First-principles data

With PBEsol, we obtain for a neutral Ge-on-Si antisite in Hf2V2GeSi (space group P4mm) (24-atom cell) a mean outward shift of the defect site's first shell of neighbours of 0.019 Å and a largest shift of a host atom of 0.027 Å.
With PBEsol, we obtain for the (11$\bar{2}$0) surface of thorium palladium hydride (ThPd$_{2}$H$_{2}$) (space group P6/mmm) (4.6 Å thick layer) a density of states within about 0.2 eV of the Fermi level of 0.479 states/eV per atom.
Calculations on a neutral Si vacancy in Li2SiO3 (space group Cmc21) (36-atom cell) with PBEsol+D3(BJ) yield a calculated widest gap near the Fermi level of 4.061 eV and a calculated gap between filled and empty levels of 0.468 eV.
Calculations on the (0001) surface of ScInO3 (space group R-3) (19.2 Å film) with PBEsol yield an ionization potential of 6.28 eV.
With PBE, we obtain for Cu on the Pd site (next to 3 Ni and 9 Pd) in Ni-Pd compound NiPd (space group P$\bar{3}$m1) (8.33% Cu doping) a lattice constant a of 2.669 Å, a lattice constant c of 12.81 Å, a mean distance from the doped site to its 12 nearest neighbours of 2.682 Å and a change in volume per atom of -1.100 %.
Calculations on Ni substituting for Ti in Sr2HfTiO6 (space group I4/m) (1 in 4) with PBEsol yield a lattice constant a of 5.577 Å, a lattice constant c of 7.989 Å, a mean distance from the doped site to its 6 nearest neighbours of 1.903 Å and a change in volume per atom of -1.489 %.
Calculations on a sheet of InTe (space group R3m) (1 layer) with SCAN yield an electron affinity of 3.85 eV.
With PW91, we obtain for the ordered W$_{0.75}$Mo$_{0.25}$Si$_{2}$ (010) surface (space group Cmmm) (3.9 Å thick layer) (remark: doubtful: it includes the strain energy of another functional's geometry) a surface energy of 2.27 J/m2.
With MS2, we obtain for NbSi$_{2}$C$_{3}$ (space group P3m1) (remark: doubtful) a density of states within about 0.4 eV of the Fermi level of 0.350 states/eV per atom.
With SevenNet-0 (machine-learned potential), we obtain for CsKAgGaF$_{6}$ (space group F$\bar{4}$3m) a formation energy of -2.42 eV/atom.
Calculations on the (100) surface of IrCoNiSi6 (space group Imm2) (7.6 Å film) with PBE yield a work function of 4.81 eV.
Calculations on a 2D sheet of bismuth indium selenide (BiInSe$_{3}$) (space group R3m) (3 monolayers) with HSE06@PBE (remark: doubtful) yield an electron affinity of 5.19 eV.
With WC, we obtain for the (110) surface of Fe2PtNi3 (space group P4/mmm) (3.6 Å film) a magnetic moment of 1.42 μB/atom.
With PBEsol, we obtain for the Pb$_{3}$Sn$_{2}$Se$_{2}$Te$_{3}$ (010) surface (space group Imm2) (9.4 Å thick layer) an electron affinity of 3.86 eV.
Calculations on neutral antisite I on the Li sublattice in LiGaAsI (space group R3m) (28-atom supercell, elemental reference states) with PBE yield a formation energy of 1.71 eV.
With HSE06@PBE, we obtain for a 2D sheet of BiSb$_{3}$Se$_{2}$Te$_{4}$ (space group Pm) (1 layer thick) a calculated smallest direct gap of 1.346 eV.